Within r²SCAN, HfSnSi2O8 (I-4) is found to have an effective mass of electrons of 0.49 m₀.
Within LDA (VWN), an isolated sheet of rhombohedral boron nitride (2-layer stack) is found to have an effective mass of electrons of 0.50 m₀.
Sr2HfZrO6 (I4/m) was studied in PBE, where its effective mass of electrons equals 0.67 m₀.
Bi2Sb2STe5 (Cm) was studied in r²SCAN (remark: doubtful: the gap is so narrow that the bands may be inverted), where its effective mass of electrons equals 0.20 m₀.
Within PBEsol, Mg4AsBrCl4 (Amm2) is found to have an effective mass of electrons of 0.29 m₀.
Within r²SCAN, Li6VBr7Cl (I4mm) (remark: doubtful) is found to have an effective mass of electrons of 1.32 m₀.
Within LDA, InGaAl2O6 (R3) is found to have an effective mass of electrons of 0.31 m₀.
In2Ga2AlP5 (R3m) was studied in revPBE+D3(BJ), where its effective mass of electrons equals 0.12 m₀.